First-principles data

PBEsol on HSE06 geometries run on InGaZnO₄ (P2/m, #10), H interstitial defect neighboring a Zn-on-Ga antisite, Ga and Zn ordered in rows, charge +1, spin 1/2, about C1 symmetry, nucleus: In with 6 O at 2.15 to 2.24 Å, 4.66 Å from the atom with the most spin (remark: the isotropic part lacks core polarization) finished: isotropic hyperfine coupling constant a_iso for ¹¹⁵In = -31.1 MHz, anisotropic ¹¹⁵In hyperfine interaction constant b (A∥ = a + 2b) = 0.56 MHz
HSE06 run on bixbyite In2O3 (Ia-3), Cr on In's site, charge +1, spin 1, on the In site with 6 O at a mean 2.19 Å, about C2 symmetry, nucleus: In with 6 O at 2.16 to 2.30 Å, 3.35 Å from the atom with the most spin, mean of 2 alike (remark: the isotropic part lacks core polarization) finished: isotropic hyperfine coupling constant a_iso for ¹¹⁵In = 38.8 MHz, anisotropic ¹¹⁵In hyperfine interaction constant b (A∥ = a + 2b) = 1.21 MHz